Calculated properties

normal-density amorphous SiO2 generated by bond switching, one H2 molecule; r²SCAN on r²SCAN+rVV10 geometries (remark: not checked against measurements; the glass is a bond-switching model); E(host + gas) − E(host) − E(free gas) at the most stable site (median of 5 cells): -0.04 eV